Cs2IBr [#51], 2 + 2 superlattice by GGA-PBEsol → average nearest-neighbor distance around Br (CN = 8) 3.750 Å